First-principles data

Compound & Symmetry & Case & Theory & Remark & Result \\
\hline
Mg$_{2}$CdZnTe$_{4}$ & Cm & -0.75% [010] uniaxial strain & DFT-r2SCAN & - & longest Te–neighbour distance in the first coordination sphere 2.836 Å; strain averaged over the two transverse directions 0.233 % \\
ScCu$_{4}$Zn & F-43m & - & rev-vdW-DF2 & - & density of electronic states g(E) within roughly 0.2 eV on either side of the Fermi level 0.499 states/eV per atom \\
LaSi4Ge & Cm & - & DFT-PBEsol & - & density of electronic states g(E) within roughly 0.4 eV on either side of the Fermi level 0.457 states/eV per atom; isotropic shear modulus μ (Hill approximation) 46.33 GPa; Hill-averaged Young's modulus 118.0 GPa; maximum zone-centre phonon frequency ω$_{max}$ of the modelled cell 386.6 cm⁻¹; ΔE$_{mix}$ vs. Immm LaGe$_{5}$ and Immm LaSi$_{5}$ 17.04 meV per atom; polycrystalline Poisson's ratio ν (Hill average) 0.274 \\
Ir$_{4}$Cd$_{4}$AlB & C2/m & - & DFT-r2SCAN & - & density of electronic states g(E) within roughly 0.2 eV on either side of the Fermi level 0.362 states/eV per atom \\
PdNiGa & P4/nmm & - & DFT-PBEsol & - & bulk elastic modulus 177 GPa \\
ScAuTe$_{3}$ & Cmc2$_{1}$ & - & r2SCAN+D3(BJ) & - & calculated density 7.532 g/cm³; average distance from each atom to its closest neighbor 2.757 Å; unit cell dimension a 3.999 Å; lattice parameter b 20.62 Å; c 6.681 Å; ⟨d$_{NN}$⟩ (Au site, 4-fold coordination) 2.740 Å \\
In$_{2}$Al$_{2}$As$_{3}$Sb & Pmm2 & - & DFT-r2SCAN & without LO-TO splitting & highest optical phonon frequency at Γ 354 cm⁻¹ \\
Mo$_{2}$AuC & P6$_{3}$/mmc & same cell size and shape as Nb$_{2}$AuC & DFT-PBEsol & - & basal-plane resistivity due to electron-phonon scattering at 300 K 43.18 μΩ-cm; ρ$_{ph}$(300 K) along c 48.32 μΩ-cm; λ$_{e}$-ph 0.776; electron MFP at 300 K 2.808 nm \\